Computed values

crystal & symmetry & case & method & remark & result \\
\hline
theta-Al$_2$O$_3$ & - & Mg incorporated on the Al sublattice adjacent to Si incorporated on the Al sublattice, charge -1, spin 1/2, on the Al site with 4 O at a mean 1.77 Å and the Al site with 6 O at a mean 1.93 Å, about C1 symmetry, nucleus: O with 1 Si at 1.77 Å and 3 Al at 1.96 to 2.03 Å, 1.77 Å from the atom with the most spin & r²SCAN on HSE06 geometries & this charge is never the stable one; in a test radical the isotropic part was over 25% off the all-electron value & ¹⁷O hyperfine coupling (A$_{xx}$ + A$_{yy}$ + A$_{zz}$)/3 -118 MHz; ¹⁷O anisotropic HFCC A$_{aniso}$ (A∥ = A$_{iso}$ + 2A_aniso) -9.90 MHz \\
InGaZnO$_4$ & P2/m & Li incorporated on the Zn sublattice adjacent to Zn on the Ga site, Ga and Zn ordered in rows, charge -1, spin 1/2, about C1 symmetry, nucleus: O with 1 Li at 1.95 Å and 2 Zn at 1.97 to 2.01 Å, with the most spin & HSE & - & ¹⁷O hyperfine coupling (A$_{xx}$ + A$_{yy}$ + A$_{zz}$)/3 -49.1 MHz; ¹⁷O anisotropic HFCC A$_{aniso}$ (A∥ = A$_{iso}$ + 2A_aniso) -130 MHz; eQV_zz/h at the ¹⁷O nucleus -15.0 MHz; η 0.22; Voronoi spin population of the atom 0.877 electrons; s-projected spin magnetization within the atom's PAW sphere 0.013 electrons \\
monoclinic ZrO$_2$ & - & N incorporated on the O sublattice adjacent to Y incorporated on the Zr sublattice, charge -1, spin 1/2, on the O site with 4 Zr at a mean 2.21 Å, about C1 symmetry, nucleus: O with 3 Zr at 2.05 to 2.17 Å, 2.85 Å from the atom with the most spin & DD-PBE0 on HSE06 geometries & this charge is never the stable one & ¹⁷O hyperfine coupling (A$_{xx}$ + A$_{yy}$ + A$_{zz}$)/3 -6.56 MHz; ¹⁷O anisotropic HFCC A$_{aniso}$ (A∥ = A$_{iso}$ + 2A_aniso) -5.02 MHz; eQV_zz/h at the ¹⁷O nucleus -0.60 MHz; Voronoi spin population of the atom 0.029 electrons \\
polar orthorhombic HfO$_2$ & Pca2$_1$ & La incorporated on the Hf sublattice, charge +2, spin 3/2, about C1 symmetry, nucleus: O with 1 O at 2.08 Å and 4 Hf at 2.20 to 2.32 Å, 6.33 Å from the atom with the most spin & r²SCAN on HSE06 geometries & a lower, rearranged state exists; the ground state is unsure; the defect's images may have set the spin's place; the electron may be partly the host's own; in a test radical the isotropic part was over 25% off the all-electron value & ¹⁷O hyperfine coupling (A$_{xx}$ + A$_{yy}$ + A$_{zz}$)/3 -27.7 MHz; ¹⁷O anisotropic HFCC A$_{aniso}$ (A∥ = A$_{iso}$ + 2A_aniso) -20.6 MHz \\
anatase TiO$_2$ & - & vanadium incorporated on the Ti sublattice, charge +2, spin 1/2, about C1 symmetry, nucleus: O with 2 Ti at 2.07 to 2.23 Å and 1 V at 2.09 Å, with the most spin & PBEsol on HSE06 geometries & a lower, rearranged state exists & ¹⁷O hyperfine coupling (A$_{xx}$ + A$_{yy}$ + A$_{zz}$)/3 -26.4 MHz; ¹⁷O anisotropic HFCC A$_{aniso}$ (A∥ = A$_{iso}$ + 2A_aniso) -99.5 MHz; eQV_zz/h at the ¹⁷O nucleus -9.89 MHz; Voronoi spin population of the atom 0.690 electrons \\
rutile SnO2 & P42/mnm & Zn on Sn's site next to interstitial H, charge 0, spin 1/2, about C1 symmetry, nucleus: O with 2 Sn at 2.15 to 2.16 Å and 1 Zn at 2.35 Å, with the most spin & r²SCAN on HSE06 geometries & in a test radical the isotropic part was over 25% off the all-electron value & ¹⁷O hyperfine coupling (A$_{xx}$ + A$_{yy}$ + A$_{zz}$)/3 -96.9 MHz; ¹⁷O anisotropic HFCC A$_{aniso}$ (A∥ = A$_{iso}$ + 2A_aniso) -120 MHz \\
cubic In$_2$O$_3$ & - & Tc incorporated on the In sublattice, charge +2, spin 1, on the In site with 6 O at a mean 2.19 Å, about C2 symmetry, nucleus: O with 1 Tc at 1.90 Å and 3 In at 2.33 to 2.37 Å, 1.9 Å from the atom with the most spin, mean of 2 alike & r²SCAN on HSE06 geometries & in a test radical the isotropic part was over 25% off the all-electron value & ¹⁷O hyperfine coupling (A$_{xx}$ + A$_{yy}$ + A$_{zz}$)/3 -4.65 MHz; ¹⁷O anisotropic HFCC A$_{aniso}$ (A∥ = A$_{iso}$ + 2A_aniso) -5.79 MHz \\
tetragonal GeO$_2$ & - & As incorporated on the Ge sublattice adjacent to a vacancy on the O sublattice, charge 0, spin 1/2, about Cs symmetry, nucleus: O with 2 Ge at 1.82 to 1.86 Å and 1 As at 1.99 Å, 4.59 Å from the atom with the most spin & HSE & this charge is never the stable one & ¹⁷O hyperfine coupling (A$_{xx}$ + A$_{yy}$ + A$_{zz}$)/3 -36.6 MHz; ¹⁷O anisotropic HFCC A$_{aniso}$ (A∥ = A$_{iso}$ + 2A_aniso) -6.72 MHz; eQV_zz/h at the ¹⁷O nucleus 7.24 MHz; η 0.42; Voronoi spin population of the atom 0.040 electrons; s-projected spin magnetization within the atom's PAW sphere 0.004 electrons \\
HfZrO$_4$ & Pc & La incorporated on the Zr sublattice adjacent to Ti incorporated on the Hf sublattice, polar orthorhombic phase, Hf and Zr in alternate (001) planes, charge -2, spin 1/2, about C1 symmetry, nucleus: O with 1 Ti at 2.10 Å, 2 Zr at 2.13 to 2.26 Å and 1 Hf at 2.21 Å, 2.1 Å from the atom with the most spin & DD-PBE0 on HSE06 geometries & - & ¹⁷O hyperfine coupling (A$_{xx}$ + A$_{yy}$ + A$_{zz}$)/3 2.63 MHz; ¹⁷O anisotropic HFCC A$_{aniso}$ (A∥ = A$_{iso}$ + 2A_aniso) -1.63 MHz; eQV_zz/h at the ¹⁷O nucleus -1.28 MHz; Voronoi spin population of the atom 0.014 electrons \\
A-La$_2$O$_3$ & - & Cu incorporated on the La sublattice, charge +2, spin 1, about C1 symmetry, nucleus: O with 3 La at 2.28 to 2.36 Å, 3.23 Å from the atom with the most spin & DD-PBE0 on HSE06 geometries & a lower, rearranged state exists & ¹⁷O hyperfine coupling (A$_{xx}$ + A$_{yy}$ + A$_{zz}$)/3 -3.53 MHz; ¹⁷O anisotropic HFCC A$_{aniso}$ (A∥ = A$_{iso}$ + 2A_aniso) -3.83 MHz; eQV_zz/h at the ¹⁷O nucleus -1.83 MHz; Voronoi spin population of the atom 0.053 electrons \\
monoclinic Ga$_2$O$_3$ & - & C incorporated on the O sublattice adjacent to Zn incorporated on the Ga sublattice, charge 0, spin 1/2, on the Ga site with 4 O at a mean 1.84 Å and the O site with 3 Ga at a mean 1.87 Å, about C1 symmetry, nucleus: O with 1 Zn at 1.95 Å and 3 Ga at 1.97 to 2.02 Å, 2.92 Å from the atom with the most spin & DD-PBE0 on HSE06 geometries & - & ¹⁷O hyperfine coupling (A$_{xx}$ + A$_{yy}$ + A$_{zz}$)/3 -14.0 MHz; ¹⁷O anisotropic HFCC A$_{aniso}$ (A∥ = A$_{iso}$ + 2A_aniso) -5.59 MHz; eQV_zz/h at the ¹⁷O nucleus -0.56 MHz; Voronoi spin population of the atom 0.032 electrons \\
MgO & Fm-3m & F incorporated on the O sublattice adjacent to a vacancy on the Mg sublattice, charge +1, spin 1, about Cs symmetry, nucleus: O with 6 Mg at 2.05 to 2.14 Å, 5.91 Å from the atom with the most spin & HSE & HSE06, which gave the structure, may spread the hole too far & ¹⁷O hyperfine coupling (A$_{xx}$ + A$_{yy}$ + A$_{zz}$)/3 -0.86 MHz; ¹⁷O anisotropic HFCC A$_{aniso}$ (A∥ = A$_{iso}$ + 2A_aniso) -2.58 MHz; eQV_zz/h at the ¹⁷O nucleus -0.68 MHz; η 0.47; Voronoi spin population of the atom 0.028 electrons; p-projected spin magnetization within the atom's PAW sphere 0.025 electrons \\
cubic Y2O3 & Ia-3 & Bi on Y's site, charge +1, spin 1/2, on the Y site with 6 O at a mean 2.28 Å, about S6 symmetry, nucleus: O with 4 Y at 2.24 to 2.33 Å, 4.7 Å from the atom with the most spin, mean of 6 alike & HSE & this charge is never the stable one & ¹⁷O hyperfine coupling (A$_{xx}$ + A$_{yy}$ + A$_{zz}$)/3 -1.27 MHz; ¹⁷O anisotropic HFCC A$_{aniso}$ (A∥ = A$_{iso}$ + 2A_aniso) -0.80 MHz; eQV_zz/h at the ¹⁷O nucleus -0.80 MHz; η 0.51; Voronoi spin population of the atom 0.005 electrons; p-projected spin magnetization within the atom's PAW sphere 0.004 electrons \\
HfSiO$_4$ & I4$_1$/amd & Cu incorporated on the Hf sublattice, charge 0, spin 3/2, about Cs symmetry, nucleus: O with 1 Si at 1.62 Å, 1 Cu at 2.18 Å and 1 Hf at 2.21 Å, 2.18 Å from the atom with the most spin, mean of 2 alike & r²SCAN on HSE06 geometries & a lower, rearranged state exists; the ground state is unsure; in a test radical the isotropic part was over 25% off the all-electron value & ¹⁷O hyperfine coupling (A$_{xx}$ + A$_{yy}$ + A$_{zz}$)/3 -18.0 MHz; ¹⁷O anisotropic HFCC A$_{aniso}$ (A∥ = A$_{iso}$ + 2A_aniso) -4.07 MHz \\
wurtzite ZnO & - & Mg incorporated on the Zn sublattice adjacent to Sn incorporated on the Zn sublattice, charge +1, spin 1/2, about Cs symmetry, nucleus: O with 4 Zn at 1.96 to 1.99 Å, 3.79 Å from the atom with the most spin & r²SCAN on HSE06 geometries & probably depends on the cell's size; in a test radical the isotropic part was over 25% off the all-electron value & ¹⁷O hyperfine coupling (A$_{xx}$ + A$_{yy}$ + A$_{zz}$)/3 -18.5 MHz; ¹⁷O anisotropic HFCC A$_{aniso}$ (A∥ = A$_{iso}$ + 2A_aniso) -0.71 MHz \\